Calculated properties

Compound	Symmetry	System	Theory	Remark	Result
amorphous InGaZnO4 with 6.9 OH per nm²	-	band of the Al-O stretch of OH bonded to Al and In (2 modes per cell) at the reacting site before the step O-H* + O-AlMe2* → (O)2AlMe* + CH4 (earlier: AlMe3 monomer binds at O-H and loses Me as CH4), 1.2 nm² cell	rev-vdW-DF2	such values missed their lab check in r2SCAN+rVV10; one small patch, and a learned potential made the glass	harmonic wavenumber (intensity-weighted mean) 499 cm-1
ZrSiO4	I4_1/amd, tetragonal	H_i defect, charge -1, C2h symmetry, local vibrational mode: the 2nd highest of 2, a bend or wag of H across its bonds to Si and Si	DFT (r2SCAN)	-	harmonic wavenumber 1438 cm-1
bare ruthenium (0001) substrate	-	band of the rock of CH3 bonded to three Ru (mixed with the torsion of CH3 bonded to three Ru; the higher in wavenumber of 2 such; one mode per cell) at the reacting site after the step SiMe3* → SiMe2* + Me* (earlier: SiMe3(NMe2) dissociates at its bond to NMe2), 1.0 nm² cell	DFT (PBEsol)	such values missed their lab check in r2SCAN+rVV10; the product may have lower forms	harmonic wavenumber 479 cm-1
(101) surface of α-cristobalite SiO2 with 4.9 Q³ silanols/nm²	-	band of the O-H stretch of OH bonded to Sn (one mode per cell) at the reacting site after the step Sn-O-H* + HfCl4 → Sn-O-HfCl3* + HCl (earlier: SnCl4 binds at O-H and loses Cl as HCl, then H2O replaces the grafted group's Cl with OH, releasing HCl (three times)), 1.6 nm² cell	r2SCAN+rVV10	such values missed their lab check in r2SCAN+rVV10; the product may have lower forms	harmonic wavenumber 3798 cm-1; anharmonic wavenumber (Morse estimate) 3613 cm-1; harmonic wavenumber with D in place of H 2765 cm-1
cubic Y2O3	Ia-3	Al on Y's site next to interstitial O, charge +2, C1 symmetry, local vibrational mode: the 3rd highest of 3	HSE06 at r2SCAN's lattice	its lab check passed, but had no case like this; may lie within the host's longitudinal optical band	harmonic wavenumber 653 cm-1
β-Si3N4(0001) with NH2 and NH coverages of 6.0 and 6.0 nm⁻²	-	band of the Si-N stretch of NH bonded to Hf and Si (one mode per cell) at the reacting site after the step N-H* + Hf(NMe2)4 → N-Hf(NMe2)3* + HNMe2, 1.5 nm² cell	rev-vdW-DF2	such values missed their lab check in r2SCAN+rVV10; the product may have lower forms	harmonic wavenumber 869 cm-1
rhombohedral LaAlO3	R-3c	interstitial H next to interstitial H, charge +2, Ci symmetry, local vibrational mode: the 2nd highest of 5, shared by the defect's H and H	RPBE at r2SCAN's lattice	-	harmonic wavenumber 3255 cm-1
aminated monoclinic HfO2(001), with 3.8 bridging NH2 and 3.8 bridging OH per nm²	-	band of the antisymmetric N-H stretch of NH2 bonded to two Hf (2 modes per cell) at the reacting site before the step N-H* + MoO2Cl2 → N-MoO2Cl* + HCl, 1.1 nm² cell	DFT (PBEsol)	such values missed their lab check in r2SCAN+rVV10	harmonic wavenumber (intensity-weighted mean) 3483 cm-1
AlN(10-10) surface with each top-layer Al capped by one NH2 and each top-layer N by one H	-	band of the bend of NH bonded to Al and Hf (mixed with the Hf-N stretch of NH bonded to Al and Hf; the higher in wavenumber of 2 such; one mode per cell) at the reacting site after the step N-H* + HfCl4 → N-HfCl3* + HCl, 0.9 nm² cell	HSE06-D3(BJ)	the product may have lower forms	harmonic wavenumber 996 cm-1
(110)-oriented silicon with hydrogen surface termination outside the reaction site	-	band of the rock of PH2 bonded to Ge (one mode per cell) at the reacting site after the step PH3(g) → PH2* + H* (at two bonded surface atoms (bare Ge and bare Ge)), 1.3 nm² cell	DFT (PBEsol)	the product may have lower forms	harmonic wavenumber 648 cm-1
wurtzite GaN	-	Mn_Ga-P_N complex, charge 0, C3v symmetry, local vibrational mode: the highest of 2, mainly a stretch of Mn-P, in a phonon gap	PBEsol at r2SCAN's lattice	its lab check passed, but had no case like this	harmonic wavenumber 452 cm-1
4H-SiC	P6_3mc, hexagonal	Si_C-Si_C complex, 4H polytype, charge +2, Cs symmetry, local vibrational mode: the 3rd highest of 3, in a phonon gap	DFT (r2SCAN)	its lab check passed, but had no case like this	harmonic wavenumber 655 cm-1; harmonic wavenumber (³⁰Si in place of ²⁸Si at the defect's Si) 647 cm-1
h-BN	P63/mmc	C on B's site next to N on B's site, at the measured lattice, charge -1, C1 symmetry, local vibrational mode: the only one, mainly a stretch of N-C	DFT (PBEsol)	the structure may be metastable in r2SCAN; may lie within the host's longitudinal optical band	harmonic wavenumber 1553 cm-1
bare molybdenum (110) substrate	-	band of the N-C stretch of CH3 bonded to N (mixed with the N-C stretch of CH2 bonded to two Mo and N; one mode per cell) at the reacting site after the step NMe2* → MeN=CH2* + H* (earlier: NMe2 is adsorbed alone), 1.1 nm² cell	r2SCAN+rVV10	such values missed their lab check in r2SCAN+rVV10; the product may have lower forms	harmonic wavenumber 1144 cm-1; harmonic wavenumber with D in place of H 1150 cm-1
H2S/zb-ZnS(110) (one molecule per top-layer Zn, 1/3 dissociated into SH and H)	-	band of the antisymmetric Si-C stretch of CH3 bonded to Si (mixed with the rock of CH3 bonded to Si; one mode per cell) at the reacting site after the step S-H* + SiMe3(NMe2) → S-SiMe3* + HNMe2, 1.2 nm² cell	r2SCAN+rVV10	the product may have lower forms	harmonic wavenumber 705 cm-1; harmonic wavenumber with D in place of H 569 cm-1
Ge(100)-(2×1) with 0.5 ML SH and 0.5 ML H (one of each on every dimer, SH all on one side of the row)	-	band of the antisymmetric deformation of CH3 bonded to N (12 modes per cell) at the reacting site after the step S-H* + Hf(NMe2)4 → S-Hf(NMe2)3* + HNMe2, 1.3 nm² cell	r2SCAN+rVV10	the product may have lower forms	harmonic wavenumber (intensity-weighted mean) 1486 cm-1; harmonic wavenumber with D in place of H 1065 cm-1
bixbyite In2O3	-	Si_In-V_O complex, charge +3, C1 symmetry, local vibrational mode: the highest of 4	DFT (r2SCAN)	its lab check passed, but had no case like this	harmonic wavenumber 836 cm-1; harmonic wavenumber (³⁰Si in place of ²⁸Si at the defect's Si) 825 cm-1
zinc blende CdTe	-	Ag_Cd-Na_Cd complex, charge 0, Cs symmetry, local vibrational mode: the 3rd highest of 4 found about its light atoms	DFT (r2SCAN)	may lie within the host's longitudinal optical band	harmonic wavenumber 164 cm-1; harmonic wavenumber (64-site cell, one k-point) 165 cm-1
zinc blende InP	F-43m, cubic	Mg_In-N_P complex, charge -1, C3v symmetry, local vibrational mode: the 2nd highest of 4, 2-fold degenerate	PBEsol at r2SCAN's lattice	-	harmonic wavenumber (64-site cell, one k-point) 449 cm-1
wurtzite ZnO	-	Cu_Zn-S_O complex, charge +2, C1 symmetry, local vibrational mode: the 2nd highest of 3 found about its light atoms, in a phonon gap	DFT (r2SCAN)	its lab check passed, but had no case like this	harmonic wavenumber 297 cm-1; harmonic wavenumber (³⁴S in place of ³²S at the defect's S) 291 cm-1
hydroxyl-terminated α-Al2O3(0001) (15.3 μ-OH/nm²)	-	band of the C-C stretch of CH bonded to two C (mixed with the bend of CH bonded to two C; the 2nd highest in wavenumber of 3 such; one mode per cell) at the reacting site after the step O-H* + SiPh(OMe)3 → O-SiPh(OMe)2* + MeOH, 1.4 nm² cell	r2SCAN+rVV10	such values missed their lab check in r2SCAN+rVV10; the product may have lower forms	harmonic wavenumber 1325 cm-1
ZB GaAs	-	Zn_Ga-Li_i complex, charge 0, C2v symmetry, local vibrational mode: the highest of 3	RPBE at r2SCAN's lattice	-	harmonic wavenumber (64-site cell, one k-point) 412 cm-1
bare iridium (111) substrate	-	band of the wag of CH2 bonded to C and Ir (mixed with the rock of CH3 bonded to C; 2 modes per cell) at the reacting site after the step ZnEt* → Zn* + Et* (earlier: ZnEt2 dissociates at its bond to Et), 1.0 nm² cell	r2SCAN+rVV10	such values missed their lab check in r2SCAN+rVV10; noisy force constants; the product may have lower forms	harmonic wavenumber (intensity-weighted mean) 1160 cm-1; harmonic wavenumber with D in place of H 935 cm-1
bare hexagonal La2O3(0001)	-	band of the C-H stretch of CH3 bonded to N (the highest in wavenumber of 3 such; one mode per cell) at the reacting site after the step SiMe3(NMe2) → SiMe3* + NMe2*, 1.2 nm² cell	r2SCAN+rVV10	such values missed their lab check in r2SCAN+rVV10; the product may have lower forms	harmonic wavenumber 2992 cm-1; anharmonic wavenumber (Morse estimate) 2844 cm-1; harmonic wavenumber with D in place of H 2206 cm-1